DFT results

Task: estimate the r2SCAN ΔSCF result for Ca on Ga's site next to interstitial Li in wurtzite GaN in P63mc (charge 0, atom: Li with 3 N at 1.85 to 1.94 Å and 6 Ga at 2.26 to 2.44 Å, part of the defect) (remark: such values missed their lab check, which had only other elements).
Answer: Li 1s BE shift referenced to the lithium-on-gallium defect with charge -2 3.06 eV, initial-state contribution to the Li 1s core-level shift relative to substitutional Li on the Ga site in charge state -2 3.56 eV and final-state component of the Li 1s CLS (vs. Li_Ga with q = -2) -0.50 eV

Q: What does HSE06 on r2SCAN geometries give for a Zn atom (bonded to 4 O; 2.76 Å from the defect) at an O vacancy (charge +2; the missing O was bonded to 2 In and 2 Zn; nearest metals In at 2.1 Å, Zn at 2.2 Å, In at 2.6 Å, Zn at 2.8 Å and In at 3.4 Å) in amorphous mixed oxide of indium, gallium and zinc in the atomic proportions 5:1:3 (remark: such values missed their lab check; a learned potential made the glass; the sign means little, as η is near 1)?
A: The ⁶⁷Zn quadrupole coupling C_Q (eQV_zz/h) is 17.8 MHz.

Task: estimate the PBEsol ΔSCF on r2SCAN+rVV10 geometries result for a C atom (in C7H11HfO2; bonded to 3 H and C) of the adsorbed product of the step O-Hf(MeCp)2(OMe)* + H2O → O-Hf(MeCp)(OH)(OMe)* + MeCpH (earlier: Hf(MeCp)2Me(OMe) binds at O-H and loses Me as CH4) on hydroxylated α-cristobalite SiO₂(101) (single silanols, 4.9 OH/nm²) (coverage = 0.61/nm2) (remark: not checked against measurements; the product may have lower forms).
Answer: core-level C 1s binding-energy shift (relative to C bonded to 3 H and C in gaseous Hf(MeCp)2Me(OMe)) 0.10 eV

Q: What does HSE06-D3(BJ)//r2SCAN+rVV10 give for the etch step F2(g) → F (on a further Ge) + F (on the site's own Ge), with none of the surface's bonds parted, though Ge-Ge is stretched to 3.0 Å (the first reaction of F2 near the Ge-Ge back bond of (*Ge)2(*GeH)GeH) on Ge(100)-(2×1), with one H on each dimer atom (1.28 nm² cell) (remark: its k-points omit Γ, so the gap may be too wide)?
A: The computed Eg of the thin slab before reaction, surface states included is 1.75 eV, the energy of the highest occupied state of the initial slab, referenced to vacuum is -5.11 eV and the LUMO level of the slab before the etch step (E_vac = 0) is -3.36 eV.

Q: What does PBEsol on r2SCAN+rVV10 geometries give for a wurtzite Al₀.₆₇Sc₀.₃₃N(0001) film sandwiched between Ta-terminated TaN(111) electrodes under short-circuit conditions (8 cation planes thick, ordered alloy with zigzag chains of the rarer cation, rock-salt TaN strained to fit the film, abrupt single-domain model, polarized from bottom to top, with one N moved from the film's outermost layer into the electrode at the top interface, one per 55 Å², neutral cell) (remark: not checked against measurements; the electrode is strained by up to 5.4%; an electrode reconstructed; the defect may be spread over several sites)?
A: The N transfer energy from the film into the electrode is 1.63 eV.

Task: estimate the DFT (r2SCAN) result for the Y_{Hf}-Liᵢ associate in baddeleyite-type HfO₂ (defect charge of 0) (remark: such values missed their lab check).
Answer: O 1s initial-state CLS (binding-energy scale, perfect-crystal reference) of one atom at a distance of 0.4 Å from the defect centre -0.10 eV, O 1s initial-state CLS (binding-energy scale, perfect-crystal reference) of one atom at a distance of 2.5 Å from the defect centre -0.05 eV, O 1s initial-state CLS (binding-energy scale, perfect-crystal reference) of one atom at a distance of 2.6 Å from the defect centre 0.08 eV, O 1s initial-state CLS (binding-energy scale, perfect-crystal reference) of one atom at a distance of 2.8 Å from the defect centre -0.09 eV, O 1s initial-state CLS (binding-energy scale, perfect-crystal reference) of one atom at a distance of 2.9 Å from the defect centre -0.23 eV and O 1s initial-state CLS (binding-energy scale, perfect-crystal reference) of one atom at a distance of 3.0 Å from the defect centre 0.20 eV

Task: estimate the PBEsol ΔSCF on r2SCAN geometries result for the Zn_{Al}-Cuᵢ associate in corundum (Al₂O₃) (charge 0, atom: Cu with 6 O at 2.00 to 2.14 Å and 2 Al at 2.17 to 2.31 Å, part of the defect) (remark: such values missed their lab check, which had only other elements).
Answer: Cu 2p BE shift referenced to the copper-on-aluminum defect with charge -2 2.37 eV

Q: What does PBE0-D3(BJ)//ωB97X-D3(BJ) give for the gas-phase dissociative electron attachment e⁻ + MgCpPh → MgPh⁻ + Cp (remark: not checked against measurements)?
A: The reaction threshold energy from thermochemistry at 0 K is 2.38 eV.

Task: estimate the DFT (r2SCAN) result for a Ga atom (bonded to 5 O; 3.64 Å from the defect) at an O vacancy with one H 2.3 Å away (charge -1; as H on metal; the missing O was bonded to 3 Ga; the metals nearest to the vacant site are Ga at 1.0 Å, Ga at 1.7 Å, Ga at 3.0 Å, Ga at 3.5 Å and Ga at 3.6 Å) in amorphous Ga₂O₃ (remark: not checked against measurements; a learned potential made the glass; metals trap two of the electrons; includes a lasting rearrangement of the glass; without the cell's charged background, about 0.2 eV higher per unit of positive charge; with the core hole its sign may differ).
Answer: Ga 1s BE shift (initial state only) vs. mean Ga BE of the defect-free film 0.20 eV and Ga 1s BE shift (initial state only, same atom, defective minus pristine) -0.17 eV

Q: What does r2SCAN with semicore states give for an O atom (bonded to 1 In, 1 Ga and 1 Zn at 1.87 to 2.12 Å) in amorphous mixed oxide of indium, gallium and zinc in the atomic proportions 2:1:2 (pristine, quenched model 5) (remark: such values missed their lab check; a learned potential made the glass)?
A: The ¹⁷O quadrupole coupling C_Q (eQV_zz/h) is 5.53 MHz.

Task: estimate the DFT (r2SCAN) result for ZrN in Fm-3m (under (110)[001] shear, all other stress components relaxed) (remark: not checked against measurements; in r2SCAN an instability sets in before the peak).
Answer: critical engineering shear strain at the stress peak 42 %

Q: What does r2SCAN+rVV10 give for the reaction Hf-O + NH3 → Hf-NH2 + H-O of one molecule with one Hf-O bond in amorphous HfAl2O5 (at one 3.89 Å bond picked for a low transition state, with the attacked Hf bonded to 6 O, and the leaving O to 1 Al and 2 Hf at angles of 64°, 67° and 134° to the bond) (remark: a learned potential made the glass; the attacked bond doesn't fully break)?
A: The computed Γ-point band gap of the product supercell is 4.59 eV.